r²SCAN run on melt-quenched amorphous Ta-Al-O (cation ratio Ta:Al = 84:16) (remark: a learned potential made the glass) finished: DC dielectric constant = 15.8